DFT results

DFT (r2SCAN) run on niobium diboride (NbB₂) (P6/mmm), point defect K_Nb finished: Bader charge on K = 0.48 e, local magnetic moment on K = 0 μ_B, V_rel = 6.7 Å3, shortest potassium-boron distance = 2.50 angstrom, shortest potassium-niobium distance = 3.12 angstrom
DFT (r2SCAN) run on K-for-W substitution in amorphous WSi₂, averaged over the different sites (remark: a learned potential made the glass) finished: Bader charge on the K atom = 0.60 e, Bader volume of K = 14.5 Å3, magnetic moment of K = 0 μ_B, shortest K–X distance (X = any atom) = 2.70 angstrom
DFT (r2SCAN) run on added K atom in a-TeO₂, q = +1, average of the lowest-energy sites of the cells (remark: a learned potential made the glass) finished: Bader charge on the K atom = 0.85 e, N↑ − N↓ = 0.0 μ_B